First-principles data

| compound | space group | case | method | remark | formation energy [eV per atom] |
|---|---|---|---|---|---|
| YGe2 | P6/mmm | - | PET-MAD-S 1.6 (machine-learned potential) | - | -0.55 |
| Mn₁₆HgAl₁₂ | I-43m | - | GGA-PBE | - | 0.06 |
| As₄S₃Se₃ | - | freestanding sheet | MACE-MPA-0 (machine-learned potential) | - | -0.10 |
| Mn6Mg2CN | P4/mmm | - | PET-OMat-S (machine-learned potential) | - | -0.13 |
| La₄P₂S₃ | P-6m2 | - | GGA-PBE | - | -1.65 |
| Pb₂MgIrO₆ | Fm-3m | - | MACE-MPA-0 (machine-learned potential) | - | -1.39 |
| Li₄CoCuIn₂ | R3m | - | RPBE | doubtful: it includes the strain energy of another functional's geometry | -0.07 |
| Mg₂CdZn₅Te₈ | R3m | - | PET-OMat-S (machine-learned potential) | - | -0.56 |